[r2SCAN meta-GGA] orthorhombic BiCuSF2 (#63): static dielectric constant ε0 = 57
[r2SCAN meta-GGA] tetragonal CaSnO2S (#99): static dielectric constant ε0 = 10
[r2SCAN meta-GGA] monoclinic La4Al2O9 (#14): static dielectric constant ε0 = 15
[r2SCAN meta-GGA] SnTe3O8 (Ia-3): static dielectric constant ε0 = 64 [observed: static permittivity 32 (ceramic, at 4 GHz)]
[r2SCAN and HSE06] rhombohedral La2ZnRuO6 (#148): static dielectric constant ε0 = 30
[r2SCAN meta-GGA] monoclinic NaTiO(AsO4) (#14): static dielectric constant ε0 = 16
[r2SCAN and r2SCAN+rVV10] Rb4CdBr6 (R-3c): static dielectric constant ε0 = 6
[r2SCAN meta-GGA] orthorhombic Ti3O3N2 (#63): static dielectric constant ε0 = 40
[r2SCAN meta-GGA] BaSrZnO3 (Cmcm): static dielectric constant ε0 = 14
[r2SCAN+U and HSE06] TaVO4 (C2/m): static dielectric constant ε0 = 14
[r2SCAN meta-GGA] tetragonal SrS2 (strontium disulfide) (#140): static dielectric constant ε0 = 9
[r2SCAN and r2SCAN+rVV10] hexagonal SrCaAs2 (#189): static dielectric constant ε0 = 12